First-principles data

Formula  Symmetry  Case  Theory  Result
ordered Sr₀.₂₅Ca₁.₇₅Ni  P1  -  r²SCAN  average DOS within approximately ±0.4 eV of the Fermi level 0.786 states/eV per atom; enthalpy of mixing ΔH_mix from the C2/m end members Ca₂Ni and Sr₂Ni 4.444 meV per atom
Bi2In2Sb2Te9  -  Sn substituting for Bi in a sheet, 1 in 4  SevenNet-l3i5 (machine-learned potential)  substitution energy E_sub 0.04 eV
Al₂MgS₄  I-42m  -  GGA-PBEsol  m_e* 0.43 m_e
NiPt₄Co  P4/mmm  -  r²SCAN  net magnetization 0.76 μ_B/atom